At the HSE06 on r2SCAN geometries level, H_i at the Si-terminated core of the 30° Shockley partial in carborundum [No. 216] (Burgers vector 1/6⟨112⟩, line along ⟨110⟩, glide plane (111), core structure: glide set, with its core atoms paired along the line, one defect per 12.3 Å of line) (remark: the same calculation in r2SCAN missed its lab check in Si) shows a binding energy to the dislocation (positive if they attract, Fermi level 0.77 eV above the valence band) of 1.42 eV and a binding energy to the dislocation (positive if they attract, Fermi level 2.23 eV above the valence band) of 0.46 eV.